Calculated properties

When diffusion of the pair of substitutional S and a vacancy on Si sites along the coincidence interface of Si-terminated NiSi2(111) with O-terminated α-quartz SiO2(0001) (7:4 heterointerface supercell, azimuthal angle 19.1°, misfit strain of 2.4% and 2.4% accommodated in SiO2) is calculated with PBEsol (remark: the same calculation in r2SCAN missed its lab check; an idealized interface; metastable, as the host can rebuild around the defect), the point-defect segregation energy from bulk NiSi2 (negative if exothermic) is -1.37 eV.
When diffusion of the interstitial F along the Σ5 (310)[001] symmetric tilt grain boundary in fluorite NiSi2 is calculated with r²SCAN (remark: not checked against measurements), the point-defect segregation energy from bulk NiSi2 (negative if exothermic) is -2.40 eV.